First-principles data

Calculations on Hf₄Zr₂FeAs₂ (Amm2, #38) with HSE06 yield a computed band gap of 0.0 eV. Calculations on Co4Se4Br3Cl (P1) with LDA yield a computed band gap of 0.3 eV. Calculations on the Sc₄ZrAg₅ (110) surface (P4/mmm, #123) (7.1 Å film) with PBEsol yield a computed band gap of 0.0 eV. With HSE06, we obtain for MgTlO₆I (P312, #149) a computed band gap of 1.9 eV. Calculations on the (10-10) surface of Sc3RhCu2 (P-3m1) (11.8 Å film) with vdW-DF3-opt2 yield a computed band gap of 0.0 eV. Calculations on the (11-20) surface of Ge5S2Se2Te (R3m) (7.8 Å film) with LDA yield a computed band gap of 0.9 eV. With LDA, we obtain for the ordered AlAs₀.₂₅Sb₀.₇₅ (112̄0) surface (P3m1, #156) (4.3 Å film) a computed band gap of 1.6 eV. Calculations on the Y₂Sb (100) surface (P4/nmm, #129) (11.0 Å film) with LDA yield a computed band gap of 0.0 eV. With PBEsol, we obtain for BaCu₂InSeS₃ (Cm, #8) a computed band gap of 0.0 eV. Calculations on Ti2Au2AlIn (Amm2) with r2SCAN yield a computed band gap of 0.0 eV. Calculations on the Cu₂HfS₂Se (001) surface (C2/m, #12) (13.3 Å film) with HSE06 yield a computed band gap of 1.5 eV. Calculations on the BaPt₃ (101̄0) surface (R3̄m, #166) (7.9 Å film) with HSE06 yield a computed band gap of 0.0 eV. Calculations on the (10-10) surface of MnFeAs (P-62m) (5.4 Å film) with PBEsol yield a computed band gap of 0.0 eV. Calculations on the ordered CdSe₀.₇₅Te₀.₂₅ (112̄0) surface (R3m, #160) (4.4 Å film) with HSE06 yield a computed band gap of 2.7 eV. Calculations on the ordered GaP₀.₈Sb₀.₂ (100) surface (I4̄, #82) (17.6 Å film) with LDA yield a computed band gap of 1.1 eV. With HSE12s, we obtain for the Zr₂W₂C₃ (112̄0) surface (R3̄m, #166) (4.7 Å film) a computed band gap of 0.0 eV. Calculations on the CeTi₂O₆ (101̄1) surface (P3̄1m, #162) (13.0 Å film) with PBEsol yield a computed band gap of 1.7 eV. Experiment gives bulk CeTi2O6 (C2/m) a band gap of 2.7 eV. With HSE06, we obtain for KNaTaNbS6 (P1) a computed band gap of 0.5 eV. With HSE06, we obtain for Ba₂CaLa₃Ge₃Sn₃ (C2, #5) a computed band gap of 0.0 eV. With HSE06, we obtain for the (110) surface of Ag2ClBr (I-42d) (6.4 Å film) a computed band gap of 3.1 eV. With HSE06, we obtain for Y2Al3Si2 (C2/m) a computed band gap of 0.0 eV. With PBEsol0, we obtain for Mn₂SeSO₈ (Amm2, #38) a computed band gap of 4.2 eV. Calculations on the (10-10) surface of Be3ZnCd2Se3Te3 (P31m) (18.3 Å film) with sX-LDA yield a computed band gap of 2.3 eV. Calculations on Ge₃Sn₂C₃ (Fmm2, #42) with AK13 yield a computed band gap of 0.2 eV.